Computed values

- anatase-type TiO2–ZrO2 superlattice with (001) stacking, space group C2, fully relaxed cell, 1/1 cation-plane repeat: DFT-PBEsol (remark: not checked against measurements) ω_min of the optical phonons at Γ (12-atom cell, nonanalytic term excluded) 88 cm^-1, ω_max(Γ) (optical modes, 12-atom cell, no LO-TO splitting) 819 cm^-1